Calculated properties

DFT (r2SCAN) run on Li2C2 in Immm finished: electron density of states mass = 0.71 m_e, effective density of conduction states at 300 K = 1.5e+19 per cm³, distance to the next conduction band = 2.15 eV, hole mass = 2.2 m_e, hole density of states mass = 5.0 m_e, effective density of valence states at 300 K = 2.8e+20 per cm³